Simulation summary

| compound | system | functional | minimum Ti-C distance [Å] | minimum Ti-Cl distance [Å] |
|---|---|---|---|---|
| gaseous Ti(allyl)Cl3⁺ | doublet, rearranged, cation of: (allyl)trichlorotitanium | ωB97X-D3(BJ) | 2.431 | 2.162 |